DFT results

Formula  Space group  Theory  CIE 1976 lightness  a*  CIE b*  Metric chroma C*ab
Hf7B4C4  Immm  DFT (r2SCAN)  74  -2  0.00  2
Ag6CaO8  No. 225  DFT (r2SCAN)  54  7  -14  16
In8Ni6Mg  No. 148  DFT (r2SCAN)  76  0.00  1  1
RhSrO3  No. 140  DFT (r2SCAN)  71  -3  14  14